DFT results

second reaction intermediate of aqueous-phase cleavage of Ge(SiH3)(OH)F-SiH3, a SiGe cluster model, at the Ge-Si bond by the F⁻ anion, 3 further explicit waters, etchant at 1 mol/L, associative path; at this point: with the bond broken and a new group on the center; B3LYP-D4/C-PCM; distance between the central Ge and the leaving Si 4.438 angstrom
second intermediate in the cleavage of the Ge–Si bond of the SiGe cluster model GeH(OH)2-SiH3 by NH2O⁻ in aqueous solution, 3 further explicit waters, etchant at 1 mol/L, associative path; at this point: with the bond broken and a new group on the center; B3LYP-D4/C-PCM; distance between the central Ge and the leaving Si 4.518 angstrom